Co substituting for Ru at the Σ3 (112)[1-10] symmetric tilt grain boundary in CsCl-type RuAl, 1.15 solute atoms per nm² | RPBE (remark: not checked against measurements) | E$_{seg}$ at the most stable site vs. the same site type in bulk RuAl (negative if bound): -0.01 eV